{"compound": "bare Cu(111) surface versus a methylated amorphous SiO2 surface used to model SiOCH, with 2.8 Si-CH3 and 1.4 OH per nm²", "system": "initial uptake of SiH2I2 after the inhibitor (dimethylamino)trimethylsilane (100 Pa; a full layer wherever it stays), precursor pressure at the surface 10 Pa", "method": "transition-state theory on r2SCAN+rVV10 (no better than guessing on published processes)", "remark": "this method missed its lab check on sticking probabilities; first steps on ideal surfaces, not a film's selectivity; one patch of a glass that a learned potential made; the slab may have a lower form; this approach missed its lab check on selectivity; uptake on Cu(111) may be too high; uptake on SiOCH may be too low", "log10(R_Cu(111)/R_SiOCH) for uptake at 250 °C": 13.8, "log10(R_Cu(111)/R_SiOCH) for uptake at 400 °C": 11.8, "log10(R_Cu(111)/R_SiOCH) for uptake at 550 °C": 10.5}
{"compound": "unsupported (110) nanosheet comprising 8 cationic layers of orthorhombic Pca21-ZrO2", "system": "c-axis polarization, substitution of 2 F for one O on both sides of the slab (3 per side, cell area 37 Å²)", "method": "r2SCAN+rVV10", "remark": "the same calculation in HSE06 missed its lab check; it may have no barrier to the lower form; only metastable; the k-mesh can miss a band edge", "ionization energy from the bulk VBM at the surface with the higher vacuum level [eV]": 9.63, "IP (bulk VBM, lower-vacuum-level side) [eV]": 9.51}